Formula; System; Theory; Remark; ΔE_mix vs. isostructural 2D InTe and 2D InS [meV per atom]
In6TeS5; two-dimensional crystal; DFT-PBE; doubtful: the cell and its end members may not have kept one structure; 7.326
ordered InTe0.5S0.5; two-dimensional crystal; DFT-PBEsol; doubtful: it includes the strain energy of another functional's geometry; 17.84